Task: estimate the BEEF-vdW result for a Pb2SeTe(010) slab (space group C2/m) (11.1 Å thin film) (remark: doubtful: it includes the strain energy of another functional's geometry).
Answer: surface energy 0.39 J/m²